Computed values

- Al2O3 in #148, -3% isotropic strain within the (0001) plane: PBE strain normal to the (0001) plane 1.292 %